Simulation summary

formula; space group; case; theory; remark; result
NaCuCdS2; P3m1, No. 156; -; HSE06 hybrid DFT; doubtful; hole effective mass m_h* harmonically averaged over directions 0.416 m_e
C8H26Al2N4; P-1, No. 2; at 6 GPa; G0W0+BSE; -; "binding energy E_b of the lowest-energy direct exciton 0.799 eV; n(589 nm) with excitonic effects 1.798"
PtWSe4; R-3m, No. 166; -; r²SCAN+rVV10; -; enthalpy of formation -0.33 eV atom⁻¹
lutetium(III) iodide (LuI3); P6_3/m, No. 176; +1.8% shear strain between [0001] and [11-20]; rev-vdW-DF2; doubtful: the differences between the cells may be largely numerical noise or rounding; electron effective mass m* 0.75 m_e
Ca2InAgTe4; P2/m, No. 10; -; DFT (PBEsol); -; density of states within about 0.2 eV of the Fermi energy 0.241 states/eV per atom
Ta3Cr2; I4/mmm, No. 139; +2.4% biaxial strain in the (001) plane; r2SCAN meta-GGA; -; strain perpendicular to the (001) plane -2.094 %
ScGaN2; Cm; -; DFT (PBEsol); -; volume per atom 10.4 Å^3/atom
WMoS3Se; -; free-standing 2D crystal, +1% uniaxial strain in its plane, at right angles to a shortest lattice vector; r2SCAN meta-GGA; doubtful; CBM depth below vacuum 4.44 eV
SiSn; P4_122, No. 91; -; HSE06 hybrid DFT; -; calculated direct band gap 0.519 eV
GaBN2; P-6m2, No. 187; -; DFT-LDA; -; electron effective mass m* 0.53 m_e
CsGaCdCl6; P312, No. 149; -; DFT (PBEsol); -; K_0 18 GPa
omega-phase titanium; -; +1% uniaxial strain along [0001]; HSE12s; doubtful: the average over energy may be far from the value at the Fermi level itself, and can even change the other way; density of states within about 0.2 eV of the Fermi energy 0.503 states/eV per atom
niobium oxide arsenate (NbAsO5); P4/nmm, No. 129; -; DFT (PBEsol); -; enthalpy of formation -1.99 eV atom⁻¹
C8H6IN; P-1; -; SOGGA11; -; electron effective mass m* 4.77 m_e
SnZnSe2; P6_3mc, No. 186; -; evGW0@r²SCAN; -; calculated bandgap energy 1.18 eV
Mo2Ag2CuAl3; P4mm, No. 99; -; HSE06 hybrid DFT; -; "C33 211.3 GPa; C44 65.75 GPa; Poisson's ratio (Hill) 0.313"